Calculated properties

Formula, Symmetry, Method, Bulk modulus [GPa]
CaLa2YS4, P2/m, DFT-r2SCAN, 81
K2WO4, C2/m, DFT-r2SCAN, 33
ScMnCoSi2, I-4m2, DFT-r2SCAN, 141
Pd3Ag2Au3, Immm, DFT-r2SCAN, 151